Computed values

crystal, symmetry, case, method, result
MnLi₂Cl₄, Fmmm, -, DFT (PBE), largest Li–ligand distance in the first coordination shell 2.619 Å
V₂AgLiCs₄O₈, Cm, +3% uniaxial strain along [100], DFT (PBEsol), largest Li–ligand distance in the first coordination shell 2.056 Å; average lateral strain -0.909 %
monoclinic lithium metazirconate, -, -1.5% biaxial strain in the (001) plane, DFT (PBE), largest Li–ligand distance in the first coordination shell 2.376 Å; lattice strain perpendicular to the (001) planes 0.615 %
LiSbS₂, Pmmm, at 2 GPa, DFT (PBEsol), largest Li–ligand distance in the first coordination shell 2.361 Å; volumetric strain -4.281 %
NaLiNi2O4, C2/m, -1% biaxial strain in the (001) plane, DFT (PBE), largest Li–ligand distance in the first coordination shell 2.257 Å; lattice strain perpendicular to the (001) planes 0.973 %
TaScLi₂S₄, P2/m, -3% uniaxial strain along [010], DFT (PBE), largest Li–ligand distance in the first coordination shell 2.652 Å; average lateral strain 0.631 %
Cu₂Li₂NCl, Immm, +1% biaxial strain in the (010) plane, DFT (PBEsol), largest Li–ligand distance in the first coordination shell 2.017 Å; lattice strain perpendicular to the (010) planes -0.544 %
Li₃Te₄TaO₁₂, P1, -1.5% biaxial strain in the (001) plane, DFT (PBE), largest Li–ligand distance in the first coordination shell 2.072 Å; lattice strain perpendicular to the (001) planes 0.982 %